Within DFT (PBEsol), ordered Hf0.25Ti0.75C [Pm-3m] is found to have a density ρ of 7.278 g/cm^3, an average nearest-neighbor distance ⟨d_NN⟩ of 2.194 Å, a unit-cell edge length a of 4.387 Å, a mean interatomic distance between titanium and its 6 nearest neighbouring atoms of 2.194 Å and a mean interatomic distance between hafnium and its 6 nearest neighbouring atoms of 2.194 Å.

Within DFT (PBEsol), AlNb [I4_1/amd] is found to have a bulk resistivity × MFP, basal plane of 18.42 10⁻¹⁶ Ω m² and an out-of-plane (c-axis) ρλ product of 8.510 10⁻¹⁶ Ω m².

ZnLiF3 [Pm-3m] was studied in HSE06@PBE, where its theoretical bandgap equals 5.58 eV.

Within HSE06@PBE, LiAsF6 [R-3] is found to have a theoretical bandgap of 8.19 eV.

Within DFT (PBE), HfY2B6 [R-3m] is found to have a density of electronic states g(E) within roughly 0.4 eV on either side of the Fermi level of 0.266 states/eV per atom and an energy relative to the composition-weighted average of YB2 and HfB2 in their P6/mmm forms of 30.66 meV/atom.

ordered Mo0.5W0.5C [P-6m2] was studied in WC, where its density of electronic states g(E) within roughly 0.2 eV on either side of the Fermi level equals 0.170 states/eV per atom.

Within DFT (PBEsol), PdS (palladium sulfide) [P6_3/mmc] is found to have a density ρ of 7.316 g/cm^3, an average nearest-neighbor distance ⟨d_NN⟩ of 2.506 Å, a unit-cell edge length a of 3.583 Å, a unit cell dimension c of 5.655 Å and a mean distance d_avg of the 8 nearest atoms from the Pd site of 2.586 Å. Experimentally, PdS (P42/m) has a density of 6.6 g/cm³ (298 K).

Within r2SCAN meta-GGA, α-quartz beryllium fluoride [P3_121] (remark: doubtful) is found to have a directionally averaged hole effective mass (harmonic mean) of 6.238 m_0.

Within PET-OMAD-S (machine-learned potential), Na4H3I [Pm-3m] is found to have an isotropic shear modulus μ (Hill approximation) of 11.64 GPa, a polycrystalline Young's modulus (Hill) of 28.52 GPa, a frequency of the highest optical mode at Γ in the computed cell of 489.3 cm^-1, a Poisson's ratio (Voigt–Reuss–Hill average) of 0.226, a polycrystalline P-wave velocity of 3.993 km s⁻¹ and a polycrystalline shear wave velocity of 2.377 km s⁻¹.

Zn2SSe [P3m1] (-0.8% biaxial strain in the (0001) plane) was studied in Stillinger-Weber (force field) (remark: without LO-TO splitting), where its highest-frequency Γ mode without LO–TO splitting equals 449 cm^-1.

Within r2SCAN meta-GGA, LaNbS4 [C2/c] is found to have a volume per atom of 23.6 Å^3/atom.

Within PET-OMat-S (machine-learned potential), Mo2Ta [P-3m1] is found to have an enthalpy of formation of -0.11 eV/atom.

Within PBE+D3(BJ), CdCl2 (cadmium chloride) [R-3m] (+1.2% biaxial strain in the (0001) plane) is found to have a lowest zone-center optical phonon frequency (negative if imaginary) of 125.8 cm^-1, an average lattice thermal conductivity at 300 K of 2.049 W/m·K, a lattice thermal conductivity κ_⊥ (normal to c) at 300 K of 2.679 W/m·K and an average lattice thermal conductivity of the isotopically pure crystal at 300 K of 2.060 W/m·K.

2H-SnS2 [P-3m1] (at 1.5 GPa) was studied in PBE+D3(BJ), where its volume per atom equals 21.5 Å^3/atom.

L12 scandium trialuminide [Pm-3m] was studied in optB88-vdW, where its density of electronic states g(E) within roughly 0.4 eV on either side of the Fermi level equals 0.343 states/eV per atom.

Within r2SCAN meta-GGA, WMo2Pt [P4/mmm] is found to have a stiffness matrix element C13 of 248.0 GPa, a stiffness matrix element C33 of 372.0 GPa, a stiffness matrix element C44 of 187.8 GPa, a Drude ħω_p (rms average over x, y and z) of 7.544 eV, an ab-plane unscreened plasma frequency of 7.378 eV and a Drude ħω_p (c-axis component) of 7.866 eV.

Within DFT (PBE), NbZrSi [P3m1] is found to have a bulk resistivity × MFP, basal plane of 10.62 10⁻¹⁶ Ω m² and an out-of-plane (c-axis) ρλ product of 20.70 10⁻¹⁶ Ω m².

Within DFT-LDA, InAl2P2As [P3m1] is found to have a directionally averaged hole effective mass (harmonic mean) of 0.222 m_0.

Within SevenNet-0 (machine-learned potential), Al2RuTa [I-4m2] is found to have a stiffness matrix element C11 of 196.2 GPa, a stiffness matrix element C12 of 198.8 GPa, a stiffness matrix element C13 of 167.4 GPa, a stiffness matrix element C33 of 210.9 GPa and a stiffness matrix element C44 of 30.61 GPa.

Al5PtTa2 [P4/mmm] was studied in r2SCAN meta-GGA, where its theoretical bandgap equals 0.00 eV.

Within DFT-LDA, ordered Cs0.75Rb0.25Br [Pm-3m] is found to have an energy relative to the composition-weighted average of RbBr and CsBr in their Fm-3m forms of 8.508 meV/atom.

Within MACE-MPA-0 (machine-learned potential), wurtzite ZnO [P63mc] is found to have a lowest zone-center optical phonon frequency (negative if imaginary) of 92.88 cm^-1.

antiperovskite InSc3C [Pm-3m] was studied in DFT-LDA, where its volume per atom equals 17.6 Å^3/atom.

PtRu3 [P-6m2] (on the lattice of Ru3Cu) was studied in DFT (PBEsol), where its room-temperature resistivity equals 8.7 μΩ cm.